Simulation summary

r2SCAN gives K2Zr(PO4)2 (P-3) a magnetic moment of 0.00 μ_B/atom. r²SCAN+rVV10 gives RbAgSe4 (P2_12_12_1) a ΔE_f of -0.46 eV/atom. a learned potential gives Ba3SnS (Pnma) an energy of the lowest competing structure from a structure search relative to this crystal (both relaxed with an MLIP only) of 44 meV/atom. r²SCAN+rVV10 predicts that RbTl3IBr3 (Pm-3m) has a ΔE_f of -1.12 eV/atom. HSE06 predicts that NaAgH2S2 (P3m1) has a computed minimum direct band gap of 2.13 eV. G₀W₀@r²SCAN (with r²SCAN's spin-orbit coupling added) predicts that KIO3 (Pna2_1) has a smallest direct bandgap in single-shot GW (G₀W₀) with spin–orbit effects of 5.35 eV and a computed minimum direct gap minus fundamental gap from G0W0 with spin-orbit coupling of 0.00 eV. LDA predicts that LiBeCl3 (C2/m) has an attenuation length at a wavelength of 30.4 nm from time-dependent DFT of 350.9 nm, an attenuation length at a wavelength of 58.4 nm from time-dependent DFT of 11.1 nm, a 30.4 nm reflectivity calculated with time-dependent DFT of 0.33 %, a 58.4 nm reflectivity calculated with time-dependent DFT of 8.6 % and an α⁻¹(30.4 nm)/α⁻¹(58.4 nm) of 31.7. PBEsol gives Re2Zn (P6_3/mmc) a ρ(300 K) of 15.9 μΩ-cm. r2SCAN predicts that ZnNi(CN)4 (I-4m2) has a cell volume per atom of 17.5 Å3/atom. r2SCAN gives NaMgAs (P4/nmm) a magnetic moment of 0.00 μ_B/atom. r²SCAN+rVV10 gives PbMgSb2I4 (P3m1) a crystal density of 5.47 g/cc and an E_coh of 2.73 eV/atom. r2SCAN predicts that Li2Pt2B (Pbam) (spin-paired calculation) has a cell volume per atom of 13.5 Å3/atom. r2SCAN gives ZrSi2 (Cmcm) a crystal density of 4.88 g/cc, an energy above the convex hull of competing phases of -4 meV/atom and a DOS at E_F of 0.22 per eV per atom. Measurements on it find a density of 4880 kg/m³ (orthorhombic). r²SCAN+rVV10 predicts that Sr2PtZnGe2 (P-6m2) has a cell volume per atom of 24.1 Å3/atom. r2SCAN predicts that Ge2P2S (Cmc21) has a ΔE_f of -0.09 eV/atom. a fit to the RPA's screening (on r²SCAN's bands) predicts that LiPbLaCl6 (P3) has a screening parameter μ of 1.29 Å⁻¹.